Calculated properties

PBE0-D3(BJ)//ωB97X-D3(BJ) predicts that electron-impact cracking of RuF(CO)₂ gas to Ru(CO)₂⁺ + F + 2e⁻ (remark: not checked against measurements) has a thermochemical onset at 0 K of 12.23 eV.

ωB97X-D3(BJ) predicts that the pre-reaction complex of the gas-phase ligand exchange NbBr₅ + Al(CH₃)₃ → Nb(CH₃)Br₄ + Al(CH₃)₂Br (singlet) has an entropy relative to the separated reactants at 298 K and 1 bar of -159.5 J/(mol K) and a Hirshfeld charge of the first reactant fragment of 0.28 e.

optB88-vdW//rev-vdW-DF2 predicts that the reaction Ru(CO)4* → Ru(CO)3* + CO* on Al-terminated RuAl(100) precovered with 3.7 C2H5 per nm² (1.07 nm² cell) (remark: the same calculation in rev-vdW-DF2 missed its lab check on clean surfaces' barriers; it may split as it lands; the layer rearranges into a higher form than its reference, and a lower one may exist) has a forward activation barrier from the adsorbed reactant of 0.11 eV.

RPBE//rev-vdW-DF2 predicts that the splitting of SiIN(CH₃)₂* into N(CH₃)₂* and SiI* on the silicon-terminated (021) face of ZrSi₂ (c the shortest axis, b the longest) (remark: not checked against measurements) has a Δ_rE for separately adsorbed species of -0.66 eV.

transition-state theory with Eckart tunneling on ωB97M-V//ωB97X-D3(BJ) gives the gas-phase abstraction ReCl5 + H → ReCl4 + HCl (remark: not checked against measurements; strong spin-orbit coupling is left out) a log₁₀[k_∞(100 °C)/(cm³ molec⁻¹ s⁻¹)] of -12.1, a log₁₀[k_∞(200 °C)/(cm³ molec⁻¹ s⁻¹)] of -11.9, a log₁₀[k_∞(300 °C)/(cm³ molec⁻¹ s⁻¹)] of -11.7 and a log₁₀[k_∞(400 °C)/(cm³ molec⁻¹ s⁻¹)] of -11.5.

ωB97M-V//ωB97X-D3(BJ) predicts that the gas-phase dissociative electron attachment e⁻ + W(CO)2(NO) → W(CO)2 + NO⁻ (remark: not checked against measurements; unsure, as CCSD(T) disagrees) has a thermochemical onset at 0 K of 2.84 eV.

r²SCAN predicts that an O atom (bonded to 2 Ga and 1 Zn; 3.43 Å from the defect) at interstitial H (charge -1; as H on metal; nearest metals Ga at 1.5 Å, Ga at 1.9 Å, Ga at 3.1 Å, Ga at 3.6 Å and In at 3.8 Å) in amorphous indium gallium zinc oxide with an atomic ratio of In:Ga:Zn = 2:3:1 (remark: not checked against measurements; a learned potential made the glass; usually not the lowest form at this charge; includes a lasting rearrangement of the glass; without the cell's charged background, about 0.2 eV higher per unit of positive charge; with the core hole its sign may differ) has an initial-state contribution to the O 1s binding energy shift from the average over O atoms in the defect-free film of -0.01 eV and an initial-state ΔBE(O 1s) vs. the same atom without the defect of 0.40 eV.

a mean-field microkinetic model on rev-vdW-DF2 (worse than guessing on published processes) predicts that ABC-type thermal ALD of TiSi₂ (A = TiCl₄, B = SiHCl₃, C = H₂) on the Si-terminated C54-TiSi₂(111) surface (doses: 10 Pa for 2 s then 100 Pa for 10 s then 100 Pa for 10 s, with 5 s purges) (remark: this model missed its lab check; saturation is unsure, as dense layers rebuild the surface; etching; that may be false, as this functional puts deposition too far uphill; the amount may depend on the film's assumed reach) has a net Si growth per cycle at 300 °C of -10 atoms/nm², a net Ti growth per cycle at 300 °C of -5.0 atoms/nm², a net Si growth per cycle at 400 °C of -10 atoms/nm² and a net Ti growth per cycle at 400 °C of -5.0 atoms/nm².

DD-PBE0 on HSE06 geometries predicts that Au on the Si site (Au_{Si}) in beta-silicon nitride (charge -2, spin 1/2, about C1 symmetry, nucleus: N with 2 Si at 1.65 Å and 1 Au at 2.06 Å, 2.06 Å from the atom with the most spin) has an isotropic hyperfine parameter A_iso of ¹⁴N of 4.92 MHz, an axial part b of the ¹⁴N hyperfine interaction (A∥ = a_iso + 2b) of 3.50 MHz, a C_Q(¹⁴N) of -1.27 MHz and a Voronoi atomic spin population ρ of 0.061 electrons.

LDA gives Ba-doped polar orthorhombic HfO₂ (Pca2₁) with Ba on 3.12% of cation sites and charge-compensating vacancies on 1.56% of O sites ((001) film at +2% biaxial strain, one quasi-random Hf31BaO63 cell, uniform polarization reversal with the polar and spacer layers swapping roles) (remark: not checked against measurements) a ΔE_sw (switching barrier) of 30.4 meV per formula unit, a relative energy of the reversed state (initial state = 0, dopants not redistributed) of 21.4 meV per formula unit and a P_s along c (ΔP/2) of 46.0 μC cm⁻².

rev-vdW-DF2 gives the fragmentation of surface-bound Nb(cyclo[CCHCHCHCH])(CO)₄ into Nb(CO)₄ and cyclo[CCHCHCHCH] adsorbates on silicon-terminated NbSi₂(101̄2) (remark: this method puts whole depositions too far uphill; the surface itself rearranges) a Δ_rE for separately adsorbed species of -0.82 eV.

HISS predicts that self-trapped holes (a peroxide at charge +2) in amorphous In-Ga oxide (In:Ga = 3:1) (on atoms within a few Å of an O site at the top of the valence band, originally bonded to Ga at 1.90 Å, In at 2.13 Å, In at 2.18 Å) (remark: a learned potential made the glass; not checked against measurements, and a related check on crystals missed; a single hole may be bound too weakly; one site in one model) has a (1+/0) CTL below the CBM of 1.82 eV and a (1+/0) CTL above the VBM of 1.41 eV.

HSE predicts that Ti on the Mo site (Ti_{Mo}) in 2H-molybdenum diselenide (P6₃/mmc, No. 194) (with the pure elements as reservoirs) (remark: a hybrid suits this metal reservoir poorly; not checked against measurements) has a defect formation energy E^f for a mid-gap Fermi level of -0.92 eV, a stable charge state q at midgap E_F of -1 e, a charge-state -1 formation energy (E_F at the VB maximum) of -0.21 eV and a charge-state -2 formation energy (E_F at the VB maximum) of 0.53 eV.

r²SCAN gives an O atom (bonded to 1 In and 3 Zn; 1.70 Å from the defect) at interstitial H (charge +1; as a hydroxyl; nearest metals Zn at 2.2 Å, Zn at 2.3 Å, Zn at 2.4 Å, In at 2.8 Å and In at 2.9 Å) in amorphous indium gallium zinc oxide with an atomic ratio of In:Ga:Zn = 5:1:6 (remark: such values missed their lab check; a learned potential made the glass) an electric quadrupole coupling constant C_Q of the O-17 nucleus of -3.08 MHz and a η_Q of 0.87.

r2SCAN+rVV10 gives N-substituted t-phase ZrO₂ (space group P42/nmc), 6.25% of anion sites N, 3.12% of O sites vacant for charge compensation (stress-free, Zr32O58N4 cell) (remark: not checked against measurements) an average ion-clamped dielectric constant ε_∞ of 5.33.

CCSD(T)//ωB97X-D3(BJ) gives electron ionization of gaseous CF₃CF₂CH₃ with neutral loss of C₂F₅ to leave CH₃⁺ and 2 free electrons (parent molecule: 1,1,1,2,2-pentafluoropropane) a thermochemical onset at 0 K of 14.07 eV.